{"formula": "diamond cubic silicon", "sg": "Fd-3m, #227", "case": "substitutional Se atom complexed with interstitial F, charge 0, spin 1/2, about Cs symmetry, nucleus: Si with 3 Si at 2.34 Å and 1 Se at 2.41 Å, 4.15 Å from the atom with the most spin", "xc": "DD-PBE0 on HSE06 geometries", "remark": "probably depends on the cell's size; sensitive to the k-mesh", "N↑ − N↓ in the atom's Voronoi cell [electrons]": 0.060}
{"formula": "cubic gallium(III) arsenide", "case": "Pt on the Ga site, charge -2, spin 1/2, about Cs symmetry, nucleus: Ga with 4 As at 2.42 to 2.47 Å, 3.89 Å from the atom with the most spin", "xc": "DD-PBE0 on HSE06 geometries", "N↑ − N↓ in the atom's Voronoi cell [electrons]": 0.019}
{"formula": "cubic indium(III) oxide", "case": "Au on the In site, charge +1, spin 1/2, on the In site with 6 O at a mean 2.18 Å, about Ci symmetry, nucleus: In with 6 O at 2.12 to 2.27 Å, 3.38 Å from the atom with the most spin, mean of 2 alike", "xc": "r2SCAN on HSE06 geometries", "remark": "this charge is never the stable one", "N↑ − N↓ in the atom's Voronoi cell [electrons]": -0.001}
{"formula": "HfSiO4", "sg": "I41/amd", "case": "Co on Hf's site, charge -1, spin 2, about C2v symmetry, nucleus: Si with 4 O at 1.63 to 1.64 Å, 3.61 Å from the atom with the most spin, mean of 2 alike", "xc": "hybrid DFT (HSE06)", "N↑ − N↓ in the atom's Voronoi cell [electrons]": 0.007, "s-projected spin magnetization within the atom's PAW sphere [electrons]": 0.002, "Np↑ − Np↓ in the atom's PAW sphere [electrons]": 0.005, "d-orbital spin population in the atom's PAW sphere [electrons]": 0.003}
{"formula": "3C-silicon carbide", "case": "Cu on the Si site, 3C polytype, charge +1, spin 1, about C3v symmetry, nucleus: C with 4 Si at 1.88 to 1.89 Å, 4.76 Å from the atom with the most spin, mean of 6 alike", "xc": "r2SCAN on HSE06 geometries", "N↑ − N↓ in the atom's Voronoi cell [electrons]": 0.040}
{"formula": "rutile SnO2", "sg": "P42/mnm", "case": "In on Sn's site next to In on Sn's site, charge -1, spin 1/2, about Cs symmetry, nucleus: Sn with 6 O at 2.04 to 2.07 Å, 4.89 Å from the atom with the most spin, mean of 2 alike", "xc": "hybrid DFT (HSE06)", "N↑ − N↓ in the atom's Voronoi cell [electrons]": 0.000}
{"formula": "monoclinic HfO2", "sg": "P21/c", "case": "Lu on Hf's site next to W on Hf's site, charge -1, spin 1, about C1 symmetry, nucleus: Hf with 7 O at 2.05 to 2.25 Å, 3.41 Å from the atom with the most spin", "xc": "DD-PBE0 on HSE06 geometries", "N↑ − N↓ in the atom's Voronoi cell [electrons]": 0.004}
{"formula": "zinc-blende Si0.5Ge0.5", "case": "interstitial W, an ordered alloy, charge +1, spin 1/2, about C3v symmetry, nucleus: Si with 4 Ge at 2.40 to 2.43 Å and 1 W at 2.52 Å, 2.52 Å from the atom with the most spin", "xc": "PBEsol on HSE06 geometries", "remark": "sensitive to the k-mesh", "N↑ − N↓ in the atom's Voronoi cell [electrons]": 0.023}